* Hf0.5Zr0.5O2 (polar orthorhombic Pca2₁) doped with Gd on 6.25% of the cation sublattice and charge-balanced by vacancies on 1.56% of O sites, (111) film at +1% biaxial strain, one quasi-random Hf15Zr15Gd2O63 cell, uniform polarization reversal with oxygen crossing the cation planes, through Pbcm: DFT-PBEsol (remark: the same calculation in r2SCAN+rVV10 missed its lab check; real films switch at far lower fields) intrinsic coercive field for forward switching, from the steepest slope of the energy path 18.1 MV/cm, backward intrinsic coercive field (maximum-slope estimate from the switching path) 17.2 MV/cm
* amorphous Al2O3 film surface with an areal OH density of 7.2/nm², reaction O-H* + Ru(tmm)(CO)3 → O-Ru(CO)3(tmm·H)* (Ru(tmm)(CO)3 = tricarbonyl(trimethylenemethane)ruthenium) at a full inhibitor layer of (dimethylamino)trimethylsilane (bound by SiMe3(NMe2) + H* → SiC3H9* + C2H7N; 2.7 per nm²), less one molecule per cell,, 1.11 nm² cell, gas at 10 Pa: transition-state theory on r2SCAN+rVV10 (remark: not checked against measurements; one patch of a glass that a learned potential made; the product can fall back, so it assumes a further step that takes 1 s; the slab has a lower form; with estimated vibrations) log10 of the net rate per site in s⁻¹ at 150 °C, for this reaction in the absence of competing ones -9.3, log10 of the net rate per site in s⁻¹ at 250 °C, for this reaction in the absence of competing ones -10.2, log10 of the net rate per site in s⁻¹ at 350 °C, for this reaction in the absence of competing ones -10.8
* H3PO4-assisted aqueous reaction SiF3-OSi(NH2)3 + H2O (Si–O cleavage, Si oxynitride cluster model), 3 further explicit waters, etchant at 1 mol/L, an alternative to the lowest path found, associative path: PBE0-D3(BJ)/SMD//B3LYP-D4 (remark: this method missed its lab check; rough, as a constrained structure stands in for a saddle) Gibbs free energy barrier at 25 °C (largest rise from the reactants or any preceding minimum) 43.8 kJ/mol
* amorphous multicomponent oxide with In, Ga and Zn cations in a mole ratio of 3:2:1, In atom (bonded to 6 O; 3.80 Å from the defect) at an O vacancy holding one H (charge -1; as H on metal; the missing O was bonded to 3 In and 1 Ga; nearest metals Ga at 1.6 Å, In at 1.7 Å, In at 2.3 Å, In at 2.5 Å and Ga at 3.7 Å): HSE06 on r2SCAN geometries (remark: such values missed their lab check, which had only other elements; a learned potential made the glass; it may ionize in a larger cell; metals trap two of the electrons, and in HSE06 such forms are almost never as stable as charge +1) ¹¹⁵In NQCC (C_Q) 130 MHz